{"formula": "wurtzite ZnO", "case": "F atom occupying an O lattice site (FO)", "xc": "r2SCAN with HSE06 band edges", "remark": "further charges may be stable", "transition level above valence band (+1/0) [eV]": 2.49}
{"formula": "Ca2BiVO6", "sg": "Cmc21", "case": "Mo on V's site, in the growth that favours it most", "xc": "r2SCAN with HSE06 band edges", "formation energy with Fermi level in mid gap [eV]": 0.43}
{"formula": "SnNpK2Cl8", "sg": "P2/m, no. 10", "xc": "r2SCAN+rVV10", "volume [Å³/atom]": 32.1}
{"formula": "Mn2IrSi", "sg": "F-43m", "xc": "r2SCAN + spin-orbit coupling", "orbital moments (spins along [1 −1 1], Si) [μB]": -0.004, "orbital moments (spins along [110], Ir) [μB]": 0.022, "orbital moments (spins along [110], Si) [μB]": 0.000}